According to PBEsol on r²SCAN geometries, Zr diffusion by exchange with a vacancy in hexagonal TaN (P-62m, #189) (substituting for Ta, as a complex with a vacant Ta site) (remark: not checked against measurements; activation energies built on it missed their lab check) has a migration barrier (within the (001) plane) of 3.68 eV, a upper bound on the migration barrier (in all three dimensions) of 4.17 eV and a top of the highest hop in which the guest moves (above the lowest guest-vacancy pair) of 2.83 eV.